crystal; symmetry; case; functional; remark; result
β-Ga2O3; C2/m; Li on Ga's site, on the 4i site with 4 O neighbours at a mean 1.85 Å; DFT-r2SCAN; -; Bader charge of the Li atom in charge state -2 0.89 e
ZnSe; -; Liᵢ defect; DFT-r2SCAN; -; Bader charge of the Li atom in charge state +1 0.87 e
zinc blende GeSi; -; Li_Si defect; DFT-r2SCAN; this charge state isn't settled; Bader charge of the Li atom in charge state -1 0.82 e
alpha-quartz SiO2; P3221; interstitial Li; DFT-r2SCAN; -; Bader charge of the Li atom in charge state +1 0.90 e
LiF(100); -; top Li atom (originally bonded to 5 F) carrying 1 hfac (the surface has 1 F fewer), 1.18 nm² cell; r²SCAN+rVV10; -; "atoms-in-molecules (AIM) Bader charge of Li 0.92 e; summed ligand Bader charge -0.95 e; Δz(Li), outward positive 0.37 Å; shortest bond length between the Li atom and the surface 1.93 Å; number of remaining Li–surface bonds 4"
BN; #216; Liᵢ defect; DFT-r2SCAN; -; Bader charge of the Li atom in charge state +1 0.81 e
orthorhombic Ta₃N₅; -; Liᵢ defect; DFT-r2SCAN; -; Bader charge of the Li atom in charge state +1 0.90 e
rutile TiO₂; -; Liᵢ defect; DFT-r2SCAN; -; Bader charge of the Li atom in charge state +1 0.88 e
cubic Dy₂O₃; -; Liᵢ defect; DFT-r2SCAN; -; Bader charge of the Li atom in charge state +1 0.86 e
CuAu-I AlGaAs₂; -; Li_Ga defect, chemically ordered alloy; DFT-r2SCAN; -; "Bader charge of the Li atom in charge state -1 0.85 e; Bader charge of the Li atom in charge state -2 0.85 e"
sellaite (MgF₂); -; Liᵢ defect; DFT-r2SCAN; -; Bader charge of the Li atom in charge state +1 0.90 e
B-Nb₂O₅; -; Liᵢ defect; DFT-r2SCAN; -; Bader charge of the Li atom in charge state +1 0.89 e
alpha-GeTe; -; Li_Ge defect; r²SCAN+rVV10; -; Bader charge of the Li atom in charge state -1 0.89 e
ZnInGaO4; R3m; Li on Zn's site; DFT-r2SCAN; this charge state isn't settled; "Bader charge of the Li atom in charge state +2 0.89 e; Bader charge of the Li atom in charge state -1 0.90 e"